Computed values

ZrPtGe(112̄0) surface [P6₃mc, hexagonal], 4.3 Å thick film | r²SCAN+SOC | work function φ 4.51 eV